{"compound": "surface step Al(C2H5)3Br* → Al(C2H5)2Br* + C2H5* on Al-terminated ZrAl3(110) with the D0₂₃ structure", "method": "rev-vdW-DF2", "remark": "this method missed its lab check", "barrier height from the adsorbed reactant to the transition state [eV]": 0.32}
{"compound": "shorted metal-ferroelectric-metal structure of Pca2_1 ZrO2(001) with Mo(110) as top and bottom electrodes", "system": "8 cation planes thick, bcc Mo strained to fit the film, abrupt single-domain model, polarization counted from cubic fluorite, with 1/2 F added for each outermost cation at its top interface, at the top electrode", "method": "RPBE on r²SCAN+rVV10 geometries", "remark": "the same calculation in r2SCAN+rVV10 missed its lab check; includes any change in the interface's bonding", "change in electron barrier height on polarisation reversal (pointing away from the electrode minus towards it) [eV]": -0.10}
{"compound": "diamond-cubic germanium", "system": "sulfur–fluorine complex (S_Ge–F_i), at the experimental lattice parameters, charge state +1", "method": "r²SCAN", "net Bader charge of one germanium atom located 0.6 Å from the centre of the defect [e]": 0.45, "mean QTAIM charge q(Ge) of 3 atoms 2.6 Å from the centre of the defect [e]": 0.02, "mean QTAIM charge q(Ge) of 3 atoms 4.0 Å from the centre of the defect [e]": 0.24, "mean QTAIM charge q(Ge) of 3 atoms 4.1 Å from the centre of the defect [e]": 0.12, "mean QTAIM charge q(Ge) of 4 atoms 4.6 Å from the centre of the defect [e]": 0.00, "mean QTAIM charge q(Ge) of 3 atoms 4.8 Å from the centre of the defect [e]": 0.04}
{"compound": "aqueous [As(C2H3O2)2(OH)]", "system": "trigonal pyramidal, singlet, ligand bound by 2 carboxyl O; ligand, in any protonation state: acetate", "method": "B3LYP-D4/C-PCM with no outer waters", "minimum As–O_carboxyl bond distance [Å]": 1.866, "max r(As–O) for bound carboxyl O [Å]": 1.898, "length of the As–O(H) bond [Å]": 1.788}
{"compound": "gas-phase abstraction Ru(EtCp)(dmpd) + F → Ru(cyclo[C(CHCH3)CHCHCHCH])(dmpd) + HF", "system": "dmpd: 2,4-dimethylpentadienyl", "method": "transition-state theory with Eckart tunneling on ωB97M-V//ωB97X-D3(BJ)", "remark": "not checked against measurements; in ωB97M-V at 300 °C it's limited by collisions, so only an upper bound; overstated, as the saddle lies below the reactants", "log10 of the bimolecular rate constant in cm³/(molecule·s) at 100 °C (high-pressure limit)": -9.3, "log10 of the bimolecular rate constant in cm³/(molecule·s) at 200 °C (high-pressure limit)": -9.2, "log10 of the bimolecular rate constant in cm³/(molecule·s) at 300 °C (high-pressure limit)": -9.2, "log10 of the bimolecular rate constant in cm³/(molecule·s) at 400 °C (high-pressure limit)": -9.2}
{"compound": "amorphous mixed oxide of indium, gallium and zinc in the atomic proportions 2:3:1", "system": "O atom (bonded to 2 Ga and 1 Zn; 3.03 Å from the defect) at an O vacancy with one H 6.0 Å away (charge -1; as H on metal; the missing O was bonded to 1 In and 2 Ga; the metals nearest to the vacant site are In at 2.0 Å, Zn at 2.3 Å, Ga at 2.5 Å, Ga at 3.0 Å and In at 3.1 Å)", "method": "HSE06 on r²SCAN geometries", "remark": "such values missed their lab check; a learned potential made the glass; it may ionize in a larger cell; metals trap two of the electrons, and in HSE06 such forms are almost never as stable as charge +1", "C_Q (e²qQ/h) of ¹⁷O [MHz]": 4.89}
{"compound": "α-cristobalite SiO2(101) with 4.9 single silanols per nm²", "system": "O atom (in C6H18N3O3Zr; bonded to 2 O; accepting an H bond from O) of the adsorbed product of the step O-Zr(NMe2)3* + O3 → O-Zr(NMe2)2(NMeCH2-OOOH)* (earlier: Zr(NMe2)4 binds at O-H and loses NMe2 as HNMe2), coverage 0.61 per nm²", "method": "HSE06 ΔSCF on r²SCAN+rVV10 geometries", "remark": "its lab check passed, but had no case like this; the product may have lower forms; less sure, as electrons probably drifted into a level that the hole pulls down", "O 1s BE (vs. E_vac of the adsorbate-free surface, one-point calibration to experiment) [eV]": 540.83, "O 1s chemical shift referenced to the substrate's own O 1s line [eV]": 2.88}
{"compound": "amorphous mixed oxide of indium, gallium and zinc in the atomic proportions 2:1:1", "system": "O atom (bonded to 1 Ga and 2 Zn; to 2 Ga and 2 Zn without the defect; 2.79 Å from the defect) at an O vacancy (charge 0; the missing O was bonded to 1 In, 2 Ga and 1 Zn; nearest metals Ga at 1.6 Å, Ga at 1.6 Å, In at 2.2 Å, Zn at 2.4 Å and In at 3.7 Å)", "method": "r²SCAN", "remark": "not checked against measurements; a learned potential made the glass; with the core hole its sign may differ", "initial-state O 1s binding energy relative to the average for oxygen in the defect-free film [eV]": 0.28, "initial-state O 1s core-level binding energy shift relative to the same atom in the defect-free structure [eV]": -0.03}
{"compound": "Br-covered 4H-SiC(11-20) (bare starting surface, 14.9 Br nm⁻²)", "system": "1.07 nm² surface cell", "method": "r²SCAN+rVV10", "remark": "a rebuilt layer, which a real surface needn't reach", "average Bader atomic charge before the modification, for lifted surface Si bonded to 3 of the added Br [e]": 2.75, "mean Bader charge after the modification, lifted surface Si bonded to 3 Br of the added atoms [e]": 2.76}
{"compound": "adsorbed AlCl3 on RhAl(110) (mixed Al/Rh termination, Cl precoverage 5.9 nm⁻²)", "system": "surface cell area 1.01 nm²", "method": "r²SCAN+rVV10//rev-vdW-DF2", "remark": "the same calculation in rev-vdW-DF2 missed its lab check on clean surfaces; an adsorbed state may be short-lived", "Ead (negative = bound) [eV]": -1.15}
{"compound": "2H-phase WS2 (P63/mmc) with 4.17% Hf-for-W substitution (dopant concentration 7.7×10²⁰ cm⁻³)", "system": "periodically doped bulk layered solid, neutral dopants, cell held at the pristine r2SCAN+rVV10 size and shape, no spin-orbit interaction", "method": "HSE06 on r²SCAN+rVV10 geometries", "remark": "not checked against measurements; the valence band edge is ill-defined", "shift caused by doping in the lowest of the levels split from the top of the valence band [eV]": -0.708, "share of the valence-band-edge spectral weight in the lowest split level [%]": 15, "shift caused by doping in the second lowest of the levels split from the top of the valence band [eV]": 0.268, "SW of the 2nd-lowest VBM sublevel [%]": 83}
{"compound": "Nb2N", "space_group": "P-31m", "system": "dissolved Pd, rich limits set by the pure elements or spontaneous vacancies, ignoring other compounds", "method": "optB86b-vdW on r²SCAN geometries", "remark": "the same calculation in r2SCAN missed its lab check", "Nb-rich equilibrium activation enthalpy of diffusion via V_Nb, with its most stable site as the zero of energy [eV]": 5.87, "Q (V_Nb mechanism, equilibrium, N-rich, from the most stable site) [eV]": 4.29}
{"compound": "monoclinic hafnium dioxide", "system": "barium–lithium complex (Ba_Hf–Li_i), charge 0, spin 1/2, about C1 symmetry, nucleus: O with 1 O at 2.06 Å and 3 Hf at 2.13 to 2.30 Å, with the most spin", "method": "r²SCAN on HSE06 geometries", "remark": "this charge is never the stable one; in a test radical the isotropic part was over 25% off the all-electron value", "¹⁷O hyperfine coupling (Axx + Ayy + Azz)/3 [MHz]": -108, "¹⁷O anisotropic hfi parameter (A∥ − a)/2 [MHz]": -94.5}
{"compound": "SiO2 on Si(001) (model 2)", "system": "O atom (bonded to 2 Si at 1.60 to 1.63 Å with an angle of 137°; 2.6 Å from the defect's centre; 1.5 Å into the amorphous SiO2 from the interface) at interstitial H (charge +1; 0.3 Å into the Si from the interface) in a stack", "method": "r²SCAN ΔSCF on HSE06 geometries", "remark": "atoms' shifts narrowly missed their lab check; one small model of the interface", "O 1s XPS peak shift toward higher binding energy from the average position inside the amorphous SiO2 before the defect is introduced [eV]": 0.14}
{"compound": "In2O3(001) (bixbyite, Ia-3) with an amorphous Al2O3 overlayer", "system": "Al atom (bonded to 4 O at 1.75 to 1.84 Å; 1.9 Å from the defect's centre; 0.9 Å into the amorphous Al2O3 from the interface) at an O vacancy (charge 0; 0.1 Å into the amorphous Al2O3 from the interface) in a stack", "method": "PBEsol ΔSCF on HSE06 geometries", "remark": "atoms' shifts narrowly missed their lab check; one small model of the interface; includes a wider rearrangement of the stack; the frozen core made Al's shifts 12% off in test molecules", "XPS binding-energy shift of Al 2p from the same atom's defect-free value [eV]": 0.09, "Al 2p chemical shift due to initial-state effects, relative to the same atom in the defect-free system [eV]": 0.17, "Al 2p ΔBE, final-state part (with defect minus without, same atom) [eV]": -0.08}
{"compound": "aqueous Si-O scission with H3PO4 as the etching species (Si(OSiH3)(OH)2-OSiH3 cluster for SiO2)", "system": "1 extra explicit H2O, etchant concentration 1 mol/L, stepwise via adduct", "method": "ωB97M-V/SMD//B3LYP-D4", "remark": "this method missed its lab check", "ΔEel(separated reactants → reactant complex) [kJ/mol]": -46.4, "electronic energy of TS1 (Si–O bond formation) relative to the isolated reactants [kJ/mol]": -26.3, "ΔE_elec of the first intermediate (adduct) vs. separated reactants [kJ/mol]": -27.6, "ΔE(TS2, H transfer) relative to separated reactants [kJ/mol]": 9.6, "relative electronic energy of the second intermediate (adduct, separated reactants set to zero) [kJ/mol]": -10.9, "relative electronic energy of TS3 (Si-O scission, separated reactants set to zero) [kJ/mol]": -6.6}
{"compound": "isolated Mg atom on F–Si(111) with one F bonded to every outermost Si atom", "method": "transition-state theory on PBEsol with r²SCAN+rVV10's prefactor", "remark": "the same calculation in r2SCAN+rVV10 missed its lab check on barriers; an idealized termination", "single-path hopping rate in the most favorable direction at 25 °C [s⁻¹]": 140000, "single-path hopping rate in the most favorable direction at 100 °C [s⁻¹]": 4.5e+06, "single-path hopping rate in the most favorable direction at 250 °C [s⁻¹]": 2.3e+08, "single-path hopping rate in the most favorable direction at 400 °C [s⁻¹]": 2.1e+09}
{"compound": "amorphous gallium-zinc oxide (5:1 Ga:Zn)", "system": "O atom (neighbours Ga at 1.81 Å (which has 4 O), Zn at 1.96 Å (4 O), Zn at 2.13 Å (6 O)), pristine, quenched model 5, 1 eV broadening, energies calibrated against the measured ZnO peak", "method": "r²SCAN with half a core hole", "remark": "such values missed their lab check; a learned potential made the glass", "leading-edge position of the O K-edge XAS at σ_abs = 0.25 Mb [eV]": 531.73, "absorption-weighted mean photon energy ⟨E⟩ at the O K edge from 528 to 548 eV [eV]": 538.47, "location of the 1st of 3 maxima in the O K-edge absorption cross-section [eV]": 537.2, "hν at the 2nd of 3 O K-edge absorption maxima [eV]": 539.5, "energy of the 3rd of 3 absorption maxima at the oxygen K edge [eV]": 545.8}
{"compound": "vacuum-separated Hf0.5Zr0.5O2 (-111) slab containing 6 cation layers and constructed from the monoclinic structure (space group P21/c)", "system": "Hf/Zr alternating plane by plane, clean surfaces, 2 substitutional Sm at Hf sites with 1 O vacancy in a 44 Å² lateral cell, dopants in the second cation layer from the surface", "method": "one-shot HSE06 on r²SCAN+rVV10 orbitals and geometries", "remark": "not checked against measurements; includes a move of the O vacancy to the surface; the k-mesh can miss a band edge; 4f levels left out", "ionisation potential of the dopant-side surface [eV]": 7.31, "E_vac − E_VBM at the far surface [eV]": 7.56, "electron affinity of the surface near the dopants [eV]": 2.05, "far-side electron affinity [eV]": 2.30, "theoretical electronic band gap (counting any surface states) [eV]": 5.26}
{"compound": "Co substitution for Si at the Σ11 (113)[1-10] symmetric tilt GB in fluorite NiSi2", "system": "A = 0.72 nm² per solute", "method": "GGA-PBEsol", "remark": "not checked against measurements; the cut leaves faces that lie above the crystal's plain ones", "solute-induced change in the work of separation per solute atom in the Rice-Wang model, solute staying where cleavage leaves it (negative = embrittling) [eV]": 1.45}
{"compound": "the aqueous cleavage of the Ge-O bond of Ge(GeH3)3-OGeH3 (a cluster model of germanium's native oxide) by HF with H3O⁺", "system": "3 further explicit waters, etchant at 1 mol/L, its parts already together, associative path", "method": "LC-ωPBE-D3(BJ)/SMD//B3LYP-D4", "remark": "this method missed its lab check", "Gibbs energy of activation at 25 °C taken as the largest increase from the reactants or any preceding minimum [kJ/mol]": 14.1, "log10(k_Eyring/s⁻¹) per bond at 25 °C with 1 mol/L pre-associated etchant": 10.3}
{"compound": "amorphous In-Ga-Zn oxide (In:Ga:Zn = 2:1:2)", "system": "O atom (bonded to 2 In, 1 Ga and 1 Zn; 2.52 Å from the defect) at interstitial H (charge -1; as H on metal; nearest metals Ga at 1.7 Å, In at 1.8 Å, Zn at 3.0 Å, In at 3.0 Å and Zn at 3.1 Å)", "method": "HSE06 on r²SCAN geometries", "remark": "such values missed their lab check; a learned potential made the glass; usually not the lowest form at this charge; includes a lasting rearrangement of the glass", "C_Q (e²qQ/h) of ¹⁷O [MHz]": 1.96}
{"compound": "zinc blende gallium(III) arsenide", "system": "selenium–vacancy complex (SeAs–VGa), ground-state structure at each charge state q", "method": "HSE", "lowest eigenvalue of the elastic dipole tensor in charge state -2, with the Fermi level at the VBM (positive for lattice expansion) [eV]": -6.1, "second-largest principal value of the elastic dipole tensor Pij at q = -2 with the Fermi level at the valence band edge (positive sign for expansion) [eV]": -6.1, "highest principal component of the elastic dipole tensor, P_max (charge state -2, Fermi level at the valence band maximum, positive for expansion of the host) [eV]": -5.2}
{"compound": "abstraction reaction Al(C2H5)3 + H → Al(CH3CH)(C2H5)2 + H2 in the gas phase", "method": "ωB97X-D3(BJ)", "Hirshfeld stockholder charge on the first product's aluminum atom [e]": 0.53, "d(H–H) of the new bond in the second product [Å]": 0.76, "Mayer bond order of the new H-H bond in the second product": 1.00}